DFT results

[PET-MAD-S 1.6+D3(BJ) (machine-learned potential)] Ba3CaTe4 (space group Cmmm): formation energy = -2.1 eV/atom
[DFT-r2SCAN] cubic TiFeNiAl (space group F4̄3m): formation energy = -0.5 eV/atom
[MACE-MPA-0 (machine-learned potential)] monoclinic La₄Al₃Ga (space group Cm): formation energy = -0.4 eV/atom
[DFT (LDA)] triclinic Rb₂Na₂ZrS₃Se (space group P1): formation energy = -1.3 eV/atom
[SevenNet-l3i5 (machine-learned potential)] orthorhombic Ca₂CdSe₃ (space group Immm): formation energy = -1.3 eV/atom
[DFT-r2SCAN] tetragonal Pt₂MgGa (space group P4/mmm): formation energy = -0.8 eV/atom
[DFT-PBEsol] tetragonal BeMgCd₂Te₄ (space group P4̄2m): formation energy = -0.5 eV/atom
[DFT-HSE06] chalcopyrite AgAlS₂ (space group I4̄2d): formation energy = -0.9 eV/atom
[rev-vdW-DF2] Sc2GeS (space group R-3m): formation energy = -1.5 eV/atom
[DFT-HSE06] tetragonal Zr₄IrGa (space group I422): formation energy = -0.6 eV/atom
[DFT-HSE06] rhombohedral In₃Al₂P₂Bi₃ (space group R3m): formation energy = -0.1 eV/atom
[DFT (LDA)] rhombohedral ZrGe₅N₈ (space group R3̄m): formation energy = -0.5 eV/atom
[DFT-r2SCAN] rhombohedral Si₅C₃ (space group R3m): formation energy = 0.2 eV/atom
[DFT-r2SCAN] tetragonal ZrIn₂Ga (space group I4/mmm): formation energy = -0.4 eV/atom
[DFT-PBEsol] orthorhombic In₆P₅N (space group C222): formation energy = -0.1 eV/atom
[vdW-DF2] tetragonal Ti₅Rh₃ (space group P4/mmm): formation energy = -0.6 eV/atom